Relaxed structures from a DFT study of a Si vacancy near the interface of HfO2/SiO2 on Si(110)

They can include metastable forms and reference structures, such as a clean host or a free molecule. Learned potentials proposed many of the starting structures, and made any amorphous part.

A periodic cell (H4Hf34O130Si121), relaxed in r2SCAN:
289
Lattice="10.8885 0 0 0 11.549 0 -0.6497 0.8591 35.8661" pbc="T T T"
Si 2.301 5.841 0.225
Si 7.934 5.992 0.315
Si 6.605 7.958 0.32
Si 2.469 9.853 0.295
Si 6.673 3.951 0.393
Si 1.087 7.904 0.363
Si 7.795 10.026 0.373
Si 2.49 2.125 0.501
Si 1.147 0.203 0.639
Si 6.392 0.369 0.566
Si 8.01 2.029 0.566
Si 1.001 3.927 0.582
Si 3.814 5.942 2.143
Si 5.194 7.889 2.248
Si 5.244 4.044 2.313
Si 9.23 5.964 2.328
Si 10.617 7.906 2.331
Si 3.777 9.786 2.298
Si 9.221 9.846 2.312
Si 3.805 2.161 2.443
Si 5.069 0.194 2.452
Si 9.327 2.072 2.481
Si 10.585 4.032 2.498
Si 10.675 0.153 2.555
Si 2.463 5.961 4.173
Si 6.494 7.874 4.232
Si 6.505 0.164 4.313
Si 7.865 2.087 4.321
Si 6.533 4.04 4.275
Si 7.882 5.971 4.271
Si 1.069 7.875 4.271
Si 2.451 9.777 4.29
Si 7.874 9.794 4.255
Si 2.418 2.133 4.364
Si 1.075 4.064 4.376
Si 1.119 0.161 4.455
Si 5.138 0.174 6.234
Si 5.145 4.026 6.179
Si 3.772 5.949 6.158
Si 9.224 5.973 6.214
Si 5.14 7.862 6.169
Si 10.608 7.875 6.21
Si 3.789 9.788 6.249
Si 9.223 9.791 6.197
Si 3.779 2.099 6.286
Si 9.233 2.089 6.252
Si 10.576 4.037 6.29
Si 10.596 0.164 6.353
Si 6.537 4.027 8.064
Si 2.411 5.928 8.123
Si 7.861 5.966 8.135
Si 6.437 7.871 8.119
Si 7.805 9.78 8.084
Si 2.406 2.077 8.241
Si 7.881 2.091 8.182
Si 1.06 4.004 8.21
Si 1.059 7.871 8.15
Si 2.415 9.797 8.205
Si 6.477 11.726 8.162
Si 1.039 11.695 8.325
Si 5.19 4.002 9.957
Si 9.286 5.9 10.021
Si 5 7.895 10.014
Si 10.55 7.88 10.049
Si 9.123 9.773 10.007
Si 9.257 2.066 10.12
Si 3.769 5.901 10.06
Si 5.099 11.718 10.089
Si 3.786 2.121 10.161
Si 10.649 3.987 10.181
Si 3.635 9.864 10.24
Si 10.515 11.643 10.261
Si 6.626 3.925 11.812
Si 6.501 7.759 11.764
Si 7.89 5.889 11.876
Si 1.074 7.882 11.935
Si 7.729 9.731 11.905
Si 7.933 2.005 12.049
Si 2.435 6.043 12.025
Si 6.432 11.752 12.005
Si 1.044 4.131 12.205
Si 2.905 2.689 12.312
Si 2.188 9.927 12.278
Si 0.053 11.141 12.608
Si 4.874 3.928 13.272
O 10.605 0.883 13.632
Si 9.371 9.514 13.551
Si 5.343 7.924 13.727
Si 4.91 0.351 13.816
Si 10.629 7.607 13.803
Si 3.987 9.776 13.835
Si 9.099 5.855 13.872
Si 3.957 5.983 13.851
Si 9.319 1.877 14.011
Si 10.446 3.976 14.143
Si 2.875 1.484 14.3
O 5.233 3.519 14.864
O 6.45 8.388 14.862
H 5.671 0.556 15.049
H 8.159 6.034 15.016
O 8.811 9.562 15.124
O 0.595 7.778 15.238
O 8.423 1.338 15.291
O 3.429 5.371 15.324
O 2.892 2.701 15.452
O 3.888 9.504 15.472
O 0.307 4.244 15.606
O 0.839 10.362 15.599
Si 3.954 3.888 15.834
Si 7.367 9.281 15.853
Si 1.645 11.767 15.898
O 6.894 10.805 16.159
Si 0.83 8.912 16.358
Si 7.743 0.581 16.584
O 0.675 1.142 16.801
Si 3.421 9.863 16.953
O 2.84 11.372 16.956
Si 0.022 4.47 17.165
O 7.329 8.48 17.247
O 2.22 8.784 17.202
O 4.22 3.892 17.409
O 9.618 5.429 17.393
O 6.692 1.49 17.454
O -0.291 8.805 17.529
O 8.92 11.674 17.597
O 1.298 5.162 17.891
O 10.552 3.114 17.965
O 4.55 9.81 18.103
Si 0.628 1.852 18.246
O 7.187 5.927 18.563
Si 8.776 5.807 18.698
O 2.042 2.295 18.932
Si 6.606 1.842 19.049
Si 10.534 8.228 19.034
O 9.114 7.398 19.081
Hf 6.939 7.956 19.089
O 7.411 3.195 19.316
Hf 3.712 3.744 19.308
Si 1.402 5.706 19.443
O 0.045 0.932 19.494
O 0.796 7.214 19.493
Hf 9.198 11.17 19.463
O 5.092 2.091 19.689
O 4.873 7.89 19.674
Si 4.289 9.448 19.675
O 2.976 5.669 19.775
O 7.771 9.651 19.797
O 7.324 0.632 19.914
O 10.427 9.503 20.025
O 9.056 5.044 20.091
O 2.792 9.777 20.13
O 0.646 4.686 20.422
O 5.099 4.769 20.493
Hf 7.082 4.559 20.711
O 5.293 10.131 20.735
Hf 1.698 1.424 21.005
O 6.796 6.722 20.966
O 3.049 2.957 21.082
Hf 4.575 6.632 21.397
O 9.101 11.339 21.503
Hf 6.985 10.782 21.557
O 3.266 12.023 21.73
Hf 4.666 2.12 21.929
Hf 10.183 4.78 21.915
O 6.472 3.065 22.036
O 3.16 7.957 22.01
O 0.798 11.187 21.962
O 9.66 7.381 22.067
Hf 2.561 9.993 22.136
Hf 10.074 9.422 22.2
O 8.137 5.04 22.536
O 7.893 9.197 22.496
O 9.551 2.936 22.638
O 5.739 12.028 22.591
O 1.104 2.131 22.77
O 3.487 5.579 22.799
Hf 7.809 7.133 22.776
O 1.016 8.78 22.947
O 0.634 5.539 23.046
O 5.692 7.417 23.077
Hf 10.202 0.902 23.184
Hf 1.876 6.993 23.469
O 3.827 2.878 23.682
Hf 7.676 2.958 23.72
O 3.871 10.034 23.737
O 8.321 1.037 23.868
O 9.827 10.5 23.85
O 6.048 4.7 24.423
Hf 4.082 4.805 24.519
Hf 4.969 8.506 24.604
O 6.384 10.146 24.58
Hf 5.058 11.704 24.553
Hf 1.961 2.28 24.709
O 8.395 6.793 24.743
O 6.125 1.9 24.774
O 3.41 7.154 24.84
O 0.243 1.143 24.98
O 3.201 0.773 25.237
O 2.141 4.257 25.257
O 0.74 6.821 25.383
Hf 8.358 10.546 25.402
O 8.03 3.548 25.633
Hf 7.213 5.471 25.995
O 5.921 7.096 25.99
O 9.839 9.274 26.019
Hf 9.857 7.379 26.129
O 8.911 12.049 26.479
O 3.939 5.414 26.633
O 4.575 9.253 26.576
O 5.351 11.813 26.619
Hf 6.517 2.359 26.72
Hf 1.802 5.66 26.793
O 1.64 2.04 26.868
O 7.429 9.79 27.037
Hf -0.056 12.067 27.039
O 4.453 2.566 27.168
O 8.633 6.152 27.319
Hf 3.305 0.796 27.393
O 6.277 4.294 27.371
Hf 4.49 7.349 27.435
O 1.773 10.842 27.371
O 0.187 4.678 27.573
O 2.477 7.544 27.609
Hf 5.796 10.205 27.905
O -0.11 7.438 28.01
Hf 1.142 9.048 28.272
Hf 4.454 4.176 28.409
O 6.831 1.706 28.532
O -0.392 1.755 28.474
O 2.511 4.537 28.462
O -0.472 10.47 28.502
Hf 1.072 3.045 28.693
O 5.367 8.514 28.93
Hf 9.795 5.675 28.982
O 4.933 6.064 29.005
O 4.336 11.434 28.998
O 2.65 1.808 29.253
O 8.025 11.305 29.607
O 8.268 4.619 29.718
Si 9.491 10.642 29.832
Si 7.309 1.172 29.965
O 0.213 4.324 30.139
O 1.719 8.968 30.096
O 4.67 3.277 30.319
O 9.156 9.175 30.326
Hf 4.101 1.119 30.592
O 9.745 6.749 30.648
Hf 5.342 7.214 30.627
O 8.346 2.188 30.651
O 6.032 0.907 30.915
O -0.538 11.48 30.909
O 7.211 7.505 31.038
Si 8.162 3.747 31.07
Si 8.766 7.894 31.205
O 3.967 8.381 31.377
Si 2.374 8.486 31.517
O 0.389 2.303 31.677
Si 0.038 3.892 31.714
Si 5.165 4.036 31.72
O 4.801 5.585 31.692
O 6.768 3.898 31.87
O 1.753 7.052 31.949
O 9.374 4.102 32.109
O 3.258 11.792 32.148
Si -0.275 0.893 32.166
O 1.075 4.66 32.686
O 1.989 9.517 32.69
O 4.387 3.113 32.836
O 8.961 8.328 32.755
O 9.236 1.113 32.985
O 0.811 11.776 33.145
Si 1.232 6.199 33.21
Si 2.245 11.037 33.17
O -0.247 6.609 33.695
Si 9.513 7.674 34.105
Si 4.278 3.062 34.468
O 2.198 6.407 34.519
Si 8.874 1.128 34.552
O 2.684 10.949 34.747
O 8.336 6.904 34.909
O 8.054 11.316 34.915
O 4.948 1.689 35.032
O 8.063 2.477 34.971
O 2.735 3.07 34.965
O 5.039 4.41 34.979
H 5.044 8.786 35.001
O 10.184 8.83 35.023
O -0.623 1.184 35.332
H -0.602 4.616 35.315

A periodic cell (H4Hf34O130Si121), relaxed in r2SCAN:
289
Lattice="10.8885 0 0 0 11.549 0 -0.6497 0.8591 35.8661" pbc="T T T"
Si 2.378 5.788 0.218
Si 8.01 5.93 0.336
Si 6.689 7.899 0.324
Si 2.538 9.799 0.293
Si 6.748 3.893 0.406
Si 1.16 7.847 0.36
Si 7.878 9.971 0.363
Si 6.469 0.313 0.549
Si 2.565 2.067 0.52
Si 1.218 0.146 0.646
Si 8.087 1.975 0.573
Si 1.085 3.874 0.593
Si 3.9 5.876 2.138
Si 5.28 7.823 2.25
Si 5.325 3.977 2.326
Si 9.319 5.895 2.34
Si 10.705 7.838 2.333
Si 3.861 9.719 2.29
Si 9.311 9.78 2.3
Si 5.153 0.127 2.433
Si 9.418 2.008 2.476
Si 3.888 2.093 2.459
Si 10.678 3.966 2.516
Si 10.761 0.087 2.568
Si 2.559 5.884 4.172
Si 6.59 7.8 4.231
Si 7.973 9.719 4.243
Si 7.96 2.017 4.309
Si 6.627 3.968 4.283
Si 7.98 5.896 4.284
Si 1.171 7.798 4.262
Si 2.546 9.703 4.287
Si 6.604 11.64 4.282
Si 2.515 2.058 4.39
Si 1.173 3.989 4.398
Si 1.213 11.636 4.47
Si 9.333 2.015 6.236
Si 5.249 3.951 6.193
Si 3.874 5.862 6.155
Si 9.336 5.895 6.222
Si 5.239 7.776 6.166
Si 10.726 7.789 6.203
Si 3.893 9.71 6.239
Si 9.341 9.698 6.176
Si 5.244 11.639 6.197
Si 3.889 2.018 6.311
Si 10.685 3.953 6.325
Si 10.695 11.639 6.373
Si 7.925 9.656 8.049
Si 7.962 2.015 8.14
Si 6.647 3.97 8.076
Si 2.528 5.83 8.126
Si 1.199 7.778 8.13
Si 6.526 7.766 8.12
Si 6.619 11.605 8.086
Si 7.994 5.882 8.151
Si 2.518 9.722 8.194
Si 2.532 1.992 8.288
Si 1.176 3.913 8.265
Si 1.146 11.621 8.356
Si 9.292 9.639 9.933
Si 9.347 1.989 10.046
Si 5.342 3.963 10
Si 9.446 5.81 10.036
Si -0.172 7.772 10.027
Si 5.048 7.803 10.001
Si 5.267 11.577 9.992
Si 4.038 2.022 10.128
Si 3.825 5.791 10.105
Si 3.706 9.794 10.238
Si -0.114 3.849 10.259
Si 10.568 11.566 10.258
Si 6.592 7.709 11.703
Si 6.811 3.917 11.848
Si 7.936 9.584 11.812
Si 6.704 11.564 11.83
Si 8.026 1.926 11.947
Si 8.027 5.882 11.862
Si 1.142 7.775 11.979
Si 2.474 5.86 12.102
Si 2.158 9.902 12.269
Si 3.928 2.052 12.475
Si 0.933 4.004 12.467
Si -0.016 11.292 12.657
Si 5.152 3.898 13.402
Si 5.107 11.865 13.45
Si 5.382 7.976 13.617
Si 9.439 9.544 13.582
Si 4.103 5.989 13.809
Si 3.993 9.839 13.761
Si 9.329 1.709 13.903
Si 2.19 2.449 13.855
Si -0.219 7.615 13.855
Si 9.026 5.943 13.964
Si 10.202 3.961 14.194
O 1.544 1.083 14.538
H 5.532 0.908 14.735
O 6.438 8.405 14.806
O 5.296 3.571 15.04
H 7.99 6.24 14.993
O 8.761 9.607 15.108
O 8.408 1.278 15.236
O 2.704 3.208 15.217
O 0.668 7.81 15.268
O 3.674 5.634 15.384
O 3.976 9.614 15.412
O 0.698 10.422 15.648
O 0.105 4.126 15.653
Si 3.942 4.075 15.833
Si 7.297 9.339 15.8
Si 1.424 11.851 15.94
O 6.765 10.863 16.027
Si 0.824 8.966 16.376
Si 7.667 0.581 16.529
O 2.839 11.553 16.673
Si 3.432 10.049 16.847
O 0.538 1.123 16.98
Si -0.124 4.474 17.193
O 7.23 8.588 17.226
O 2.243 8.975 17.165
O 6.649 1.511 17.425
O 4.045 3.898 17.413
O 9.483 5.452 17.368
O -0.286 8.794 17.54
O 8.799 11.615 17.574
O 1.156 5.204 17.875
O 10.419 3.16 18.068
O 4.465 10.041 18.091
Si 0.496 1.912 18.369
O 7.086 5.992 18.541
Si 8.673 5.862 18.68
Si 6.54 1.873 19.021
O 1.935 2.329 19
O 9.031 7.449 19.047
Si 10.467 8.252 19.047
Hf 6.848 8.016 19.056
O 7.323 3.242 19.287
Hf 3.636 3.764 19.328
Si 1.308 5.72 19.433
O 0.712 7.231 19.534
Hf 9.107 11.202 19.461
O -0.089 0.999 19.607
O 4.783 7.99 19.602
Si 4.207 9.558 19.635
O 5.025 2.115 19.671
O 2.885 5.687 19.747
O 7.686 9.685 19.809
O 7.262 0.677 19.905
O 10.348 9.537 20.023
O 8.968 5.103 20.073
O 2.713 9.857 20.125
O 0.563 4.694 20.416
O 5.024 4.822 20.469
Hf 7.001 4.598 20.693
O 5.21 10.195 20.729
O 6.705 6.778 20.945
Hf 1.635 1.455 21.056
O 3 2.985 21.109
Hf 4.506 6.692 21.361
O 9.021 11.355 21.513
Hf 6.919 10.802 21.558
O 3.208 12.055 21.777
Hf 4.614 2.142 21.943
Hf 10.105 4.833 21.904
O 6.408 3.102 22.021
O 3.089 7.998 21.984
O 0.737 11.22 21.983
O 9.585 7.404 22.053
Hf 2.501 10.024 22.141
Hf 10.004 9.452 22.202
O 8.054 5.078 22.515
O 7.827 9.221 22.504
O 9.491 2.986 22.638
O 5.696 12.056 22.603
O 1.044 2.173 22.802
O 3.447 5.619 22.769
Hf 7.732 7.162 22.769
O 0.951 8.804 22.944
O 0.576 5.575 23.025
O 5.621 7.454 23.065
Hf 10.139 0.937 23.203
Hf 1.821 7.018 23.456
O 3.783 2.913 23.688
Hf 7.615 2.999 23.712
O 3.819 10.05 23.744
O 8.269 1.087 23.879
O 9.764 10.53 23.855
O 6.005 4.728 24.419
Hf 4.039 4.852 24.503
Hf 4.917 8.528 24.61
O 6.338 10.16 24.592
Hf 5.019 11.725 24.559
Hf 1.926 2.305 24.724
O 8.35 6.812 24.733
O 6.073 1.931 24.779
O 3.366 7.159 24.824
O 0.204 1.163 24.991
O 3.169 0.796 25.243
O 2.106 4.286 25.253
O 0.707 6.835 25.373
Hf 8.314 10.551 25.418
O 7.991 3.575 25.624
Hf 7.175 5.491 25.995
O 5.882 7.116 25.987
O 9.8 9.28 26.011
Hf 9.823 7.386 26.117
O 8.884 12.054 26.484
O 3.911 5.429 26.632
O 4.532 9.263 26.59
O 5.321 11.823 26.622
Hf 6.491 2.376 26.722
Hf 1.77 5.677 26.793
O 1.618 2.055 26.873
Hf -0.083 12.072 27.041
O 7.398 9.796 27.054
O 4.435 2.572 27.189
O 8.604 6.164 27.313
Hf 3.281 0.808 27.4
O 6.25 4.309 27.376
Hf 4.468 7.356 27.447
O 1.752 10.851 27.373
O 0.162 4.681 27.568
O 2.456 7.554 27.603
Hf 5.759 10.212 27.91
O -0.125 7.441 27.994
Hf 1.127 9.053 28.27
Hf 4.426 4.188 28.415
O 6.846 1.704 28.52
O -0.41 1.758 28.477
O 2.485 4.551 28.46
O -0.489 10.462 28.498
Hf 1.054 3.05 28.698
O 5.355 8.518 28.936
Hf 9.779 5.682 28.973
O 4.912 6.073 29.017
O 4.318 11.444 29.002
O 2.639 1.823 29.259
O 8.04 11.311 29.627
O 8.263 4.621 29.722
Si 9.501 10.644 29.847
Si 7.319 1.179 29.96
O 0.205 4.341 30.131
O 1.721 8.957 30.089
O 4.671 3.292 30.322
O 9.173 9.187 30.369
Hf 4.105 1.133 30.594
O 9.744 6.752 30.64
Hf 5.347 7.218 30.636
O 8.353 2.192 30.655
O 6.034 0.919 30.901
O -0.495 11.478 30.9
O 7.215 7.52 31.045
Si 8.172 3.75 31.075
Si 8.774 7.892 31.222
O 3.975 8.392 31.379
Si 2.381 8.482 31.509
O 0.411 2.306 31.641
Si 0.052 3.893 31.703
Si 5.179 4.04 31.726
O 4.813 5.589 31.707
O 6.781 3.904 31.877
O 1.782 7.038 31.941
O 9.391 4.1 32.11
O 3.297 11.77 32.143
Si -0.229 0.893 32.154
O 1.113 4.638 32.666
O 1.983 9.513 32.678
O 4.418 3.097 32.839
O 8.979 8.287 32.78
O 9.291 1.104 32.984
O 0.865 11.798 33.136
Si 1.281 6.172 33.201
Si 2.28 11.024 33.164
O -0.196 6.574 33.692
Si 9.562 7.63 34.115
Si 4.348 3.019 34.472
O 2.258 6.364 34.503
Si 8.942 1.087 34.554
O 2.732 10.914 34.735
O 8.406 6.838 34.926
O 8.124 11.27 34.899
O 5.034 1.643 35.011
O 8.137 2.436 34.975
O 2.811 3.014 34.985
O 5.114 4.362 34.989
H 5.13 8.715 35.004
O 10.243 8.782 35.032
O -0.558 1.126 35.344
H -0.526 4.56 35.331

A periodic cell (H4Hf34O130Si121), relaxed in r2SCAN:
289
Lattice="10.8885 0 0 0 11.549 0 -0.6497 0.8591 35.8661" pbc="T T T"
Si 2.287 5.874 0.221
Si 7.915 6.029 0.302
Si 6.586 7.996 0.314
Si 2.453 9.885 0.296
Si 6.656 3.984 0.378
Si 1.073 7.937 0.358
Si 7.78 10.06 0.372
Si 2.474 2.159 0.488
Si 1.133 0.237 0.637
Si 6.379 0.402 0.564
Si 7.996 2.063 0.551
Si 0.984 3.962 0.573
Si 3.8 5.985 2.135
Si 5.176 7.934 2.243
Si 5.229 4.088 2.301
Si 9.208 6.008 2.317
Si 10.597 7.949 2.322
Si 3.759 9.83 2.298
Si 9.204 9.889 2.309
Si 5.053 0.237 2.446
Si 3.791 2.204 2.424
Si 9.31 2.115 2.468
Si 10.564 4.077 2.484
Si 10.657 0.196 2.554
Si 2.445 6.012 4.161
Si 6.474 7.927 4.228
Si 6.488 0.212 4.305
Si 7.846 2.136 4.308
Si 2.397 2.183 4.335
Si 6.515 4.09 4.264
Si 7.861 6.024 4.259
Si 1.052 7.926 4.259
Si 2.431 9.829 4.288
Si 7.857 9.844 4.252
Si 1.056 4.116 4.359
Si 1.099 0.212 4.459
Si 3.753 6.009 6.146
Si 5.116 0.229 6.221
Si 9.215 2.146 6.238
Si 3.756 2.153 6.249
Si 5.121 4.083 6.164
Si 9.206 6.037 6.196
Si 5.117 7.923 6.165
Si 10.594 7.934 6.198
Si 9.209 9.847 6.194
Si 10.554 4.097 6.268
Si 3.763 9.847 6.25
Si 10.578 0.221 6.366
Si 6.526 4.101 8.039
Si 6.461 0.232 8.143
Si 2.394 5.993 8.11
Si 7.839 6.042 8.113
Si 1.038 7.935 8.144
Si 6.414 7.945 8.113
Si 7.793 9.842 8.08
Si 2.377 2.139 8.188
Si 7.855 2.155 8.16
Si 1.041 4.072 8.181
Si 2.39 9.862 8.214
Si 1.01 0.207 8.357
Si 5.2 4.08 9.939
Si 3.763 5.979 10.043
Si 9.25 5.976 10.004
Si 4.981 7.977 10.018
Si 10.525 7.952 10.041
Si 9.092 9.839 10.021
Si 9.236 2.138 10.088
Si 3.793 2.205 10.057
Si 10.617 4.067 10.138
Si 5.075 11.783 10.062
Si 3.591 9.942 10.263
Si 10.47 11.711 10.316
Si 6.618 3.97 11.815
Si 6.465 7.818 11.783
Si 7.86 5.939 11.865
Si 1.049 7.978 11.924
Si 7.707 9.784 11.927
Si 7.95 2.045 12.031
Si 2.432 6.153 12.002
Si 6.425 11.819 11.963
Si 2.897 2.822 12.146
Si 1.043 4.25 12.125
Si 2.104 10.033 12.321
Si -0.063 11.353 12.733
O 2.179 1.621 13.071
Si 4.845 3.94 13.246
Si 9.357 9.573 13.584
Si 5.283 7.972 13.743
Si 4.958 0.429 13.813
Si 9.112 5.817 13.828
Si 3.928 6.008 13.837
Si 10.604 7.62 13.773
Si 3.957 9.872 13.837
Si 9.432 1.692 13.905
Si 10.474 3.9 14.068
Si 2.887 1.346 14.525
O 5.184 3.534 14.845
O 6.38 8.406 14.896
H 5.789 0.533 15.01
H 8.187 5.978 14.987
O 8.527 1.223 15.242
O 0.598 7.709 15.198
O 8.786 9.511 15.153
O 3.377 5.378 15.297
O 2.842 2.715 15.443
O 3.896 9.71 15.493
O 0.248 4.18 15.574
O 0.85 10.266 15.701
Si 3.911 3.904 15.815
Si 7.341 9.258 15.88
Si 1.65 11.644 16.09
O 6.903 10.789 16.202
Si 0.887 8.773 16.368
Si 7.816 0.541 16.567
O 0.648 1.085 16.865
Si 3.436 9.775 17.013
Si -0.038 4.435 17.129
O 2.321 8.586 17.127
O 2.73 11.217 17.246
O 7.318 8.435 17.261
O 6.798 1.5 17.433
O 4.195 3.891 17.386
O 9.543 5.374 17.359
O -0.202 8.653 17.558
O 8.97 11.608 17.597
O 1.213 5.164 17.859
O 10.521 3.088 17.957
O 4.603 9.694 18.123
Si 0.608 1.849 18.282
O 7.167 5.887 18.6
Si 8.76 5.768 18.695
O 2.036 2.293 18.935
Si 6.659 1.82 19.035
O 9.105 7.358 19.078
Hf 6.941 7.926 19.107
Si -0.339 8.148 19.077
O 7.455 3.172 19.338
Hf 3.747 3.709 19.3
Si 1.377 5.608 19.436
O 0.033 0.941 19.543
Hf 9.22 11.13 19.47
O 0.767 7.112 19.599
O 5.137 2.064 19.663
O 2.954 5.582 19.73
O 4.878 7.821 19.716
Si 4.306 9.38 19.703
O 7.785 9.615 19.816
O 7.352 0.596 19.899
O 10.444 9.458 20.023
O 9.079 5.025 20.093
O 2.806 9.722 20.131
O 0.656 4.544 20.405
O 5.112 4.752 20.508
Hf 7.098 4.538 20.723
O 5.307 10.076 20.755
Hf 1.711 1.415 21.012
O 6.823 6.698 20.992
O 3.083 2.924 21.075
Hf 4.614 6.605 21.447
O 9.115 11.305 21.512
Hf 7.003 10.749 21.563
O 3.279 11.996 21.724
Hf 4.687 2.092 21.932
Hf 10.205 4.698 21.901
O 6.488 3.04 22.045
O 3.19 7.932 22.034
O 0.814 11.168 21.968
O 9.673 7.391 22.076
Hf 2.577 9.971 22.137
Hf 10.09 9.406 22.211
O 8.171 5.008 22.539
O 7.897 9.183 22.527
O 9.556 2.882 22.641
O 5.753 11.998 22.593
O 1.118 2.119 22.775
O 3.49 5.546 22.811
Hf 7.842 7.109 22.787
O 1.037 8.761 22.948
O 0.637 5.519 23.01
O 5.715 7.383 23.101
Hf 10.217 0.871 23.191
Hf 1.881 6.966 23.468
O 3.842 2.848 23.684
Hf 7.686 2.921 23.731
O 3.879 10.017 23.743
O 8.331 0.997 23.879
O 9.851 10.477 23.867
O 6.057 4.677 24.427
Hf 4.092 4.779 24.53
Hf 4.973 8.487 24.612
O 6.385 10.127 24.596
Hf 5.061 11.682 24.558
Hf 1.972 2.261 24.715
O 6.137 1.875 24.777
O 8.409 6.759 24.752
O 3.415 7.132 24.845
O 0.253 1.13 24.985
O 3.205 0.753 25.244
O 2.148 4.24 25.257
O 0.745 6.795 25.375
Hf 8.363 10.534 25.403
O 8.037 3.523 25.64
Hf 7.221 5.451 26
O 5.93 7.078 25.998
O 9.832 9.247 26.024
Hf 9.865 7.355 26.134
O 8.921 12.034 26.484
O 3.947 5.397 26.637
O 4.581 9.237 26.578
O 5.35 11.801 26.626
Hf 6.519 2.341 26.725
Hf 1.81 5.648 26.794
O 1.646 2.03 26.873
O 7.434 9.791 27.047
Hf -0.05 12.061 27.046
O 4.455 2.557 27.163
O 8.638 6.137 27.326
Hf 3.309 0.784 27.4
O 6.285 4.276 27.377
Hf 4.496 7.335 27.439
O 1.779 10.831 27.374
O 0.194 4.669 27.575
O 2.482 7.532 27.61
Hf 5.799 10.195 27.91
O -0.1 7.424 28.013
Hf 1.147 9.039 28.274
Hf 4.46 4.163 28.411
O 6.826 1.69 28.539
O -0.388 1.751 28.479
O 2.517 4.529 28.465
O -0.464 10.467 28.503
Hf 1.076 3.039 28.698
O 5.367 8.504 28.933
Hf 9.801 5.667 28.989
O 4.94 6.052 29.009
O 4.34 11.425 29.005
O 2.656 1.803 29.256
O 8.027 11.297 29.613
O 8.271 4.613 29.721
Si 9.495 10.637 29.832
Si 7.309 1.163 29.973
O 0.217 4.32 30.144
O 1.728 8.971 30.098
O 4.677 3.269 30.319
O 9.163 9.164 30.308
Hf 4.105 1.114 30.598
Hf 5.344 7.21 30.629
O 8.346 2.184 30.651
O 9.747 6.742 30.654
O 6.034 0.899 30.926
O -0.54 11.476 30.913
O 7.213 7.501 31.035
Si 8.162 3.742 31.073
Si 8.768 7.893 31.2
O 3.971 8.379 31.382
Si 2.378 8.489 31.521
O 0.392 2.302 31.683
Si 0.039 3.892 31.72
Si 5.166 4.034 31.72
O 4.802 5.582 31.692
O 6.769 3.894 31.874
O 1.749 7.057 31.946
O 9.374 4.097 32.112
Si -0.28 0.893 32.168
O 3.251 11.797 32.151
O 1.066 4.67 32.694
O 8.959 8.348 32.743
O 1.994 9.52 32.695
O 4.379 3.117 32.832
O 9.231 1.123 32.981
Si 1.222 6.213 33.21
Si 2.24 11.042 33.174
O 0.802 11.773 33.15
O -0.257 6.628 33.691
Si 9.506 7.699 34.098
Si 8.86 1.153 34.547
Si 4.26 3.084 34.463
O 2.187 6.432 34.518
O 2.677 10.966 34.752
O 2.713 3.096 34.949
O 8.322 6.938 34.9
O 8.04 11.344 34.913
O 4.927 1.713 35.033
O 8.047 2.504 34.956
O 5.019 4.435 34.968
H 5.024 8.831 34.996
O 10.177 8.858 35.011
O -0.639 1.217 35.331
H -0.617 4.652 35.304
